Zr6ReSb2 (P-62m), wavelength: 633, thickness: 10 by PBEsol, from the optical spectrum => Drude plasma frequency 2.62 eV
KHfS2 (R-3m) by r2SCAN+rVV10, from the optical spectrum => Drude plasma frequency 4.00 eV
PdBe5 (F-43m), wavelength: 633, thickness: 10 by r2SCAN, from the optical spectrum => Drude plasma frequency 3.27 eV
SrMg2Cd (Fm-3m), wavelength: 633, thickness: 10 by PBEsol, from the optical spectrum => Drude plasma frequency 4.33 eV
MoI2F6 (Cmmm) by r2SCAN, from the optical spectrum => Drude plasma frequency 4.11 eV
K6HCl3 (P3m1) by r2SCAN, from the optical spectrum => Drude plasma frequency 2.11 eV
BiNbSe2 (P-6m2), wavelength: 633, thickness: 10 by r2SCAN+rVV10, from the optical spectrum => Drude plasma frequency 4.83 eV
YNiBeSi (Cmcm), wavelength: 633, thickness: 10 by PBEsol, from the optical spectrum => Drude plasma frequency 3.68 eV
LuPdGe (P-62m) by r2SCAN, from the optical spectrum => Drude plasma frequency 3.87 eV
CaSc2B6 (P6/mmm) by r2SCAN, from the optical spectrum => Drude plasma frequency 4.14 eV
Y3H4Cl2 (P-3m1), wavelength: 633, thickness: 10 by PBE, from the optical spectrum => Drude plasma frequency 2.00 eV
SrMg2In (Cmcm) by r2SCAN, from the optical spectrum => Drude plasma frequency 3.52 eV
LiSrBi2Br (Pmmn) by r2SCAN+rVV10, from the optical spectrum => Drude plasma frequency 6.20 eV
Li2ScBi (Fm-3m), wavelength: 300, thickness: 10 by PBEsol, from the optical spectrum => Drude plasma frequency 5.11 eV
LuPt (Pm-3m) by r2SCAN, from the optical spectrum => Drude plasma frequency 7.66 eV
Mg2Pt3CuBi3 (P3m1) by r2SCAN+rVV10, from the optical spectrum => Drude plasma frequency 5.23 eV
Ca4Ga3Si5 (Pmm2), wavelength: 555, thickness: 10 by PBEsol, from the optical spectrum => Drude plasma frequency 4.16 eV
BaTaS3 (P63/mmc) by r2SCAN+rVV10, from the optical spectrum => Drude plasma frequency 2.52 eV
Cs6CdC48 (Cmmm), wavelength: 633, thickness: 10 by PBEsol, from the optical spectrum => Drude plasma frequency 3.29 eV
CaCd3In4 (P4/mmm), wavelength: 532, thickness: 10 by PBE, from the optical spectrum => Drude plasma frequency 6.35 eV
KCu2S2 (Imm2), wavelength: 633, thickness: 10 by r2SCAN, from the optical spectrum => Drude plasma frequency 3.26 eV
LiIn3 (P63/mmc) by r2SCAN, from the optical spectrum => Drude plasma frequency 7.65 eV
Zr3Al2C4 (R-3m) by r2SCAN+rVV10, from the optical spectrum => Drude plasma frequency 3.81 eV
Na6Li2Hg (P4mm) by r2SCAN, from the optical spectrum => Drude plasma frequency 5.35 eV